First-principles data

r2SCAN+rVV10 gives rhombohedral CuAlO₂ (01-12) deposited on SrTiO₃ (110) a work of separation per unit area of 0.823 J/m², a shortest interfacial contact distance of 1.88 Å and an interfacial dipole of 0.861 eV.

r2SCAN+rVV10 predicts that fcc Co (100) deposited on NdS (100) has a work of separation per unit area of 1.79 J/m², a shortest interfacial contact distance of 2.57 Å and a contact potential difference (CPD) of 1.94 eV.

r2SCAN+rVV10 predicts that Y₂C (0001) deposited on Ti₅Si₃ (0001) has a work of separation per unit area of 2.54 J/m², a shortest interfacial contact distance of 2.91 Å and a contact potential difference (CPD) of -0.543 eV.

r2SCAN gives the VGe₂/SiGe (001) interface an energy per unit interface area of 1.11 J/m².

r2SCAN+rVV10 predicts that Fm-3m ZrN(100) on Im-3m W(110), fit 2 has a work of separation per unit area of 3.24 J/m², a shortest interfacial contact distance of 2.30 Å and a contact potential difference (CPD) of -2.83 eV.

r2SCAN+rVV10 with HSE06 band edges gives Sr₃SiO₅ (100)/cubic C (100) a valence band lineup (film measured from the substrate) of 1.17 eV and a conduction band lineup (film measured from the substrate) of 1.47 eV.

r2SCAN predicts that orthorhombic GeMnNi has a V/N of 13.2 Å3/atom.

a dielectric-dependent hybrid + spin-orbit coupling predicts that BaTiO3/Ba0.5Pb0.5Sn0.25Ti0.75O3 on Ba0.5Pb0.5Sn0.25Ti0.75O3(001) has a valence band lineup (first layer measured from the second layer) of -0.337 eV, a calculated band gap of the first layer of 3.18 eV and a calculated band gap of the second layer of 2.89 eV.

r2SCAN+rVV10 gives cubic GeTe (110) deposited on t-HfO₂ (001), lattice match 2 a work of separation per unit area of 0.324 J/m², a shortest interfacial contact distance of 2.38 Å and an interfacial dipole of -0.0381 eV.

r2SCAN predicts that Sc6Ni16Ge7 (space group Fm-3m) has a heat of formation of -0.60 eV per atom.

r2SCAN+rVV10 with HSE06 band edges gives the Au (110)/Ca₂Nb₂O₇ (110) interface (remark: this method failed a lab check: a barrier's change between two metals on one substrate) an n-type Schottky barrier of 1.21 eV and a p-type Schottky barrier of 1.72 eV.

HSE06 + spin-orbit coupling predicts that In₀.₃₁₂₅Ga₀.₆₈₇₅P/GaP₀.₅Sb₀.₅, strained to GaAs (001) has a conduction band lineup (second layer measured from the first layer) of 0.0837 eV, a valence band lineup (first layer measured from the second layer) of -0.792 eV, a calculated band gap of the first layer of 1.96 eV and a calculated band gap of the second layer of 1.25 eV.

r2SCAN predicts that PdTi₄ (space group I4/mmm) has a maximum on-site magnetic moment of 0.81 μB, a saturation magnetisation μ_0M_s of 0.00 T, a modulus of the electron spin polarization P(E_F) of 0.00 % and an energy by which FM order is favored over the best competing order of -30 meV per magnetic atom.

r2SCAN with HSE06 band edges predicts that the Os/BP (001) interface (remark: this method failed a lab check: a barrier's change between two contacts on one III–V crystal; this method failed a lab check: a barrier's change between two nitrides or other such compounds on Si or Ge) has an n-type Schottky barrier of 1.13 eV and a p-type Schottky barrier of 0.821 eV.

r2SCAN+rVV10 with HSE06 band edges gives K₂Se₃ (010)/Cs₂TeCl₆ (100), lattice match 3 a valence band lineup (film measured from the substrate) of 1.98 eV and a conduction band lineup (film measured from the substrate) of 0.278 eV.

r2SCAN+rVV10 with HSE06 band edges gives the NiSi₂ (111)/ML WSe₂ junction (remark: this method failed a lab check: a barrier's change between two contacts, against spectra) an n-type Schottky barrier of 0.938 eV and a p-type Schottky barrier of 0.811 eV.